compound  space group  method  result
NaSbF6  R-3  DFT-r2SCAN  E_ST(h⁺) 1.72 eV; STH level depth 4.05 eV; hole polaron hopping barrier 0.29 eV
hexagonal CsLaO2  P63/mmc  r²SCAN+rVV10  E_ST(h⁺) 0.39 eV; STH level depth 1.16 eV
rhombohedral KAsF6  R-3  DFT-r2SCAN  E_ST(h⁺) 1.58 eV; STH level depth 4.18 eV
monoclinic K2NaInBr6  P21/c  DFT-r2SCAN  E_ST(h⁺) 0.91 eV; STH level depth 2.53 eV
rhombohedral ordered Sr0.2Ca0.8O  R-3m  DFT-r2SCAN  E_ST(h⁺) 0.25 eV; STH level depth 1.04 eV
beta-Li2TiO3  C2/c  DFT-r2SCAN  E_ST(h⁺) 0.55 eV; STH level depth 2.04 eV
rhombohedral ordered NaTa0.5Nb0.5O3  R3  DFT-r2SCAN  E_ST(h⁺) 0.60 eV; STH level depth 1.75 eV
normal spinel MgAl2O4  -  DFT-r2SCAN  E_ST(h⁺) 0.67 eV; STH level depth 2.09 eV
boehmite (AlO(OH))  Cmc21  r²SCAN+rVV10  E_ST(h⁺) 0.69 eV; STH level depth 2.89 eV
rhombohedral Ba3(AsO4)2  R-3m  DFT-r2SCAN  E_ST(h⁺) 0.99 eV; STH level depth 2.79 eV
cubic CsAlSiO4  F-43m  DFT-r2SCAN  E_ST(h⁺) 0.50 eV; STH level depth 1.44 eV
zircon-type HfSiO4  -  DFT-r2SCAN  E_ST(h⁺) 0.36 eV; STH level depth 1.36 eV
tetragonal RbAlO2  I-42d  DFT-r2SCAN  E_ST(h⁺) 0.58 eV; STH level depth 1.63 eV
tetragonal K2MgF4  I4/mmm  DFT-r2SCAN  E_ST(h⁺) 1.53 eV; STH level depth 4.22 eV; hole polaron hopping barrier 0.23 eV
cubic PbSb2F12  Pa-3  r²SCAN+rVV10  E_ST(h⁺) 1.55 eV; STH level depth 4.44 eV
orthorhombic BiZr2F11  Ibam  DFT-r2SCAN  E_ST(h⁺) 1.30 eV; STH level depth 4.13 eV